We ran r²SCAN on Lu$_{3}$IrO (R$\bar{3}$c, #167) and found that its heat of formation is -1.73 eV atom⁻¹. When MnTiVO$_{4}$ (Cm, #8) (+1.6% (010) biaxial strain, out-of-plane dimension fixed) is calculated with PBEsol, the calculated energy band gap is 0.00 eV. When ZrS (P63mc) is calculated with PET-OMat-S (machine-learned potential), the heat of formation is -1.10 eV atom⁻¹. We ran SevenNet-l3i5+D3(BJ) (machine-learned potential) on La6SiC2I6 (C2/m) (remark: without LO-TO splitting) and found that its highest optical phonon frequency at Γ is 295 cm-1.